Computed values

compound & case & functional & remark & result \\
\hline
bare β-Si3N4(0001) & surface Si atom (bonded to 3 N, and to C of the adsorbate; 0.2 Å below the adsorbate-free surface's top heavy atom) beside intact adsorbed Pt(MeCp)Me3, coverage 0.67 per nm² & PBEsol ΔSCF on r²SCAN+rVV10 geometries & its lab check passed, but had no case like this; the surface is metastable, as it has a lower form; partly dissociated, with a bond stretched by over 18%; at best metastable, as a reacted form is lower & core-level Si 2p3/2 binding energy (from the vacuum level of the adsorbate-free surface, calibrated to one measured line) 106.45 eV; core-level Si 2p3/2 binding-energy shift (relative to the substrate's own line) -0.28 eV \\
Si0.5Ge0.5(100)-(2×1), with one H on each dimer atom & surface Si atom (bonded to 3 Ge, and to B of the adsorbate; level with the adsorbate-free surface's top heavy atom) beside the adsorbed product of the step Si-H* + BCl3 → Si-BCl2* + HCl, coverage 0.82 per nm² & r²SCAN ΔSCF on r²SCAN+rVV10 geometries & its lab check passed, but had no case like this; one random arrangement of the alloy; the product may have lower forms & core-level Si 2p3/2 binding energy (from the vacuum level of the adsorbate-free surface, calibrated to one measured line) 103.93 eV; core-level Si 2p3/2 binding-energy shift (relative to the substrate's own line) -0.03 eV; initial-state part of the Si 2p3/2 shift (relative to the substrate's own line) -0.16 eV; final-state (screening) part of the Si 2p3/2 shift (relative to the substrate's own line) 0.13 eV \\
bare Si(100) p(2×2) surface with tilted dimers & surface Si atom (bonded to 3 Si, and to Si of the adsorbate; 0.3 Å below the adsorbate-free surface's top heavy atom; one of 3 alike) beside the adsorbed product of the step SiCl3* → SiCl2* + Cl* (earlier: Si2Cl6 dissociates at its bond to SiCl3; SiCl3 = trichlorosilyl), surface concentration Γ = 0.85 nm⁻² & r²SCAN ΔSCF on r²SCAN+rVV10 geometries & its lab check passed, but had no case like this; the product may have lower forms & core-level Si 2p3/2 binding energy (from the vacuum level of the adsorbate-free surface, calibrated to one measured line) 104.55 eV; core-level Si 2p3/2 binding-energy shift (relative to the substrate's own line) 0.30 eV; initial-state part of the Si 2p3/2 shift (relative to the substrate's own line) 0.23 eV; final-state (screening) part of the Si 2p3/2 shift (relative to the substrate's own line) 0.07 eV \\
clean a-Al$_2$O$_3$ slab & Si atom (bonded to 2 H and 2 Cl) of intact adsorbed SiH2Cl2, surface concentration Γ = 0.90 nm⁻² & r²SCAN ΔSCF on r²SCAN+rVV10 geometries & its lab check passed, but had no case like this; one small patch, and a learned potential made the glass; at best metastable, as a reacted form is lower & core-level Si 2p3/2 binding energy (from the vacuum level of the adsorbate-free surface, calibrated to one measured line) 108.80 eV \\
(0001) surface of α-quartz (SiO$_2$) with 9.7 geminal silanol groups per nm² & surface Si atom (bonded to 4 O, and to C of the adsorbate; 0.9 Å below the adsorbate-free surface's top heavy atom) beside intact adsorbed CH2, surface concentration Γ = 0.70 nm⁻² & PBEsol ΔSCF on r²SCAN+rVV10 geometries & its lab check passed, but had no case like this; at best metastable, as a reacted form is lower & core-level Si 2p3/2 binding energy (from the vacuum level of the adsorbate-free surface, calibrated to one measured line) 107.78 eV; core-level Si 2p3/2 binding-energy shift (relative to the substrate's own line) -0.66 eV \\
bare C54-TiSi2(001) & surface Si atom (bonded to 3 Si and 4 Ti, and to Si of the adsorbate; 0.1 Å above the adsorbate-free surface's top heavy atom) beside reacted SiMeCl3 (split into CH3Cl2Si (on Si and Ti) and Cl (on Ti)), coverage 0.64 per nm² & r²SCAN ΔSCF on r²SCAN+rVV10 geometries & its lab check passed, but had no case like this; the thin slab distorts; the surface is metastable, as it has a lower form; other products may be lower & core-level Si 2p3/2 binding energy (from the Fermi level, calibrated to one measured line) 99.39 eV; core-level Si 2p3/2 binding-energy shift (relative to the substrate's own line) 0.42 eV; initial-state part of the Si 2p3/2 shift (relative to the substrate's own line) 0.41 eV; final-state (screening) part of the Si 2p3/2 shift (relative to the substrate's own line) 0.01 eV \\
fluorinated monoclinic HfO2(-111), with 18.3 F per nm² & Si atom (bonded to 3 H and Si; 1.5 Å above the adsorbate-free surface's top heavy atom) of intact adsorbed Si2H6, coverage 0.76 per nm² & HSE06 ΔSCF on r²SCAN+rVV10 geometries & its lab check passed, but had no case like this; the surface is metastable, as it has a lower form & core-level Si 2p3/2 binding energy (from the vacuum level of the adsorbate-free surface, calibrated to one measured line) 106.70 eV \\
pristine (010) facet of Pnma NiSi (smallest lattice constant b) & surface Si atom (bonded to 4 Ni and Si, and to O of the adsorbate; level with the adsorbate-free surface's top heavy atom) beside intact adsorbed AlMe2(OiPr), surface concentration Γ = 0.44 nm⁻² & RPBE ΔSCF on r²SCAN+rVV10 geometries & its lab check passed, but had no case like this; the thin slab distorts; the surface is metastable, as it has a lower form; at best metastable, as a reacted form is lower & core-level Si 2p3/2 binding energy (from the Fermi level, calibrated to one measured line) 100.16 eV; core-level Si 2p3/2 binding-energy shift (relative to the substrate's own line) 0.49 eV \\
hydroxylated wurtzite ZnO(0001) (5.6 bridging OH/nm²) & Si atom (bonded to 3 H and N, and to O of the surface; one of 2 alike) of intact adsorbed trisilylamine, surface concentration Γ = 0.92 nm⁻² & r²SCAN ΔSCF on r²SCAN+rVV10 geometries & its lab check passed, but had no case like this; the slab has an unscreened polarization field; the slab's own field lowers the top's lines by roughly 0.2 eV against the substrate's; at best metastable, as a reacted form is lower; a bond of the surface opens & core-level Si 2p3/2 binding energy (from the vacuum level of the adsorbate-free surface, calibrated to one measured line) 104.37 eV \\